Calculated properties

* WSeTe, 2D sheet: PBE average nearest-neighbor distance 2.617 Å, thickness between the outermost atoms 3.496 Å, length of lattice vector a 3.432 Å, ⟨d⟩ from the W site to its 6 NNs 2.644 Å
* tin(II) sulfide (SnS), 2D sheet, on the lattice of PbS: PBEsol average nearest-neighbor distance 2.539 Å, thickness between the outermost atoms 2.702 Å, ⟨d⟩ from the Sn site to its 5 NNs 2.869 Å
* In2NSe [R-3m], on the lattice of In2NTe: PBE average nearest-neighbor distance 2.666 Å, ⟨d⟩ from the Se site to its 6 NNs 2.981 Å
* RuPtNi2Al8 [C2], +3.38% shear strain between [010] and [100]: PBE average nearest-neighbor distance 2.522 Å, d_min(Ru–first shell) 2.500 Å, distance from ruthenium to the furthest atom in its first coordination sphere 2.610 Å
* Si2GeSn [P-4m2], +2.4% biaxial strain in the (001) plane, other dimensions held: LDA average nearest-neighbor distance 2.494 Å, d_min(Sn–first shell) 2.582 Å, distance from tin to the furthest atom in its first coordination sphere 2.582 Å
* Pb2Se2VO8Cl [P21], +0.75% shear strain between [010] and [100]: r2SCAN average nearest-neighbor distance 1.905 Å, d_min(O–first shell) 1.636 Å, distance from oxygen to the furthest atom in its first coordination sphere 1.974 Å
* ZrHf4C2N3 [Imm2], +3% biaxial strain in the (001) plane, other dimensions held: PBE average nearest-neighbor distance 2.311 Å, d_min(N–first shell) 2.286 Å, distance from nitrogen to the furthest atom in its first coordination sphere 2.366 Å
* Ag3LaBa2O7 [Pmmm], on the lattice of Ba2LaCu3O7: PBEsol average nearest-neighbor distance 2.116 Å, Ag-site bond distance averaged over the first neighbor shell 1.997 Å
* Hf3ZrSi4 [Pm], +2.4% biaxial strain in the (001) plane, other dimensions held: PBE average nearest-neighbor distance 2.647 Å, d_min(Zr–first shell) 2.762 Å, distance from zirconium to the furthest atom in its first coordination sphere 2.940 Å
* lead zirconium oxide (PbZrO3) [P4mm], +3.6% biaxial strain in the (100) plane, other dimensions held: PBEsol average nearest-neighbor distance 2.130 Å, d_min(Zr–first shell) 1.940 Å, distance from zirconium to the furthest atom in its first coordination sphere 2.464 Å
* Ni3PtSi4 [Pm], +1.12% shear strain between [100] and [010]: PBE average nearest-neighbor distance 2.322 Å, d_min(Ni–first shell) 2.263 Å, distance from nickel to the furthest atom in its first coordination sphere 2.802 Å
* Ca3GeO [Pm-3m], on the lattice of Ca3PbO: PBEsol average nearest-neighbor distance 2.602 Å, ⟨d⟩ from the Ge site to its 12 NNs 3.398 Å
* Mo2TiTaSe8, 2D sheet: PBE average nearest-neighbor distance 2.554 Å, thickness between the outermost atoms 3.345 Å, length of lattice vector a 6.781 Å, unit cell dimension b 11.86 Å, ⟨d⟩ from the Ti site to its 6 NNs 2.573 Å
* Zn6CN2Te [Pmn21], +3.6% biaxial strain in the (100) plane, other dimensions held: PBE average nearest-neighbor distance 1.988 Å, d_min(Zn–first shell) 1.919 Å, distance from zinc to the furthest atom in its first coordination sphere 2.074 Å
* ScGe2SbTe5 [P3m1], +1.5% biaxial strain in the (0001) plane, other dimensions held: rev-vdW-DF2 average nearest-neighbor distance 2.954 Å, d_min(Ge–first shell) 2.935 Å, distance from germanium to the furthest atom in its first coordination sphere 3.124 Å
* Al3Zr4C6 [P63/mmc], +2% uniaxial strain along [11-20], other dimensions held: r2SCAN average nearest-neighbor distance 2.174 Å, d_min(Al–first shell) 1.949 Å, distance from aluminum to the furthest atom in its first coordination sphere 2.075 Å